Computed values

| Crystal | Symmetry | Method | Hill-averaged shear modulus G<sub>H</sub> [GPa] | Hill Young's modulus E<sub>H</sub> [GPa] | C<sub>11</sub> [GPa] | C<sub>12</sub> [GPa] | C<sub>13</sub> [GPa] | C<sub>33</sub> [GPa] |
|---|---|---|---|---|---|---|---|---|
| Pb<sub>4</sub>SSe<sub>2</sub>Te | #123 | PET-OMat-S (machine-learned potential) | 20.16 | 52.18 | 70.88 | 44.94 | 11.33 | 104.1 |